DFT results

hydroxylated w-ZnO(0001) with a bridging OH coverage of 5.6 nm⁻², surface Zn atom (bonded to 3 O, and to N of the adsorbate; 1.4 Å below the adsorbate-free surface's top heavy atom) beside intact adsorbed pyridine, coverage 0.92 per nm² / r2SCAN+rVV10 (remark: the slab has an unscreened polarization field; a bond of the surface opens) / shortest bond length Zn-O 1.93 Å / longest bond length Zn-O 1.95 Å / bond length Zn-N (to the adsorbate) 2.12 Å